Calculations on orthorhombic Co$_{2}$Mn$_{3}$O$_{8}$ [Pmn2$_{1}$] (300 K) with r2SCAN+U yield a frequency below which phonons contribute 50% of κ$_{L}$ in 100 nm grains of 103 cm⁻¹ and a frequency below which phonons contribute 90% of κ$_{L}$ in 100 nm grains of 246 cm⁻¹. With r2SCAN, we obtain for BiMg2IrO8 [Cmmm] (at 300 K) a frequency below which phonons contribute 50% of κ$_{L}$ in 100 nm grains of 82 cm⁻¹ and a frequency below which phonons contribute 90% of κ$_{L}$ in 100 nm grains of 210 cm⁻¹. Calculations on Sr2CrO3Br [P4/nmm] (at 300 K) with r2SCAN+U+rVV10 yield a frequency below which phonons contribute 50% of κ$_{L}$ in 100 nm grains of 76 cm⁻¹ and a frequency below which phonons contribute 90% of κ$_{L}$ in 100 nm grains of 317 cm⁻¹. With r2SCAN, we obtain for cubic GaSi$_{23}$ [Pm$\bar{3}$n] (600 K) a frequency below which phonons contribute 50% of κ$_{L}$ in 100 nm grains of 117 cm⁻¹ and a frequency below which phonons contribute 90% of κ$_{L}$ in 100 nm grains of 252 cm⁻¹. Calculations on monoclinic Mg$_{5}$VO$_{6}$ [C2/m] (300 K) with r2SCAN+U yield a frequency below which phonons contribute 50% of κ$_{L}$ in 100 nm grains of 199 cm⁻¹ and a frequency below which phonons contribute 90% of κ$_{L}$ in 100 nm grains of 357 cm⁻¹. Calculations on orthorhombic LaCuO$_{3}$ [Ama2] (600 K) with r2SCAN yield a frequency below which phonons contribute 50% of κ$_{L}$ in 100 nm grains of 74 cm⁻¹ and a frequency below which phonons contribute 90% of κ$_{L}$ in 100 nm grains of 224 cm⁻¹. Calculations on tetragonal BeGaAlSe$_{4}$ [I$\bar{4}$] (600 K) with r2SCAN yield a frequency below which phonons contribute 50% of κ$_{L}$ in 100 nm grains of 60 cm⁻¹ and a frequency below which phonons contribute 90% of κ$_{L}$ in 100 nm grains of 123 cm⁻¹. With r2SCAN, we obtain for monoclinic La$_{5}$O$_{2}$NS$_{4}$ [C2/m] (300 K) a frequency below which phonons contribute 50% of κ$_{L}$ in 100 nm grains of 55 cm⁻¹ and a frequency below which phonons contribute 90% of κ$_{L}$ in 100 nm grains of 129 cm⁻¹.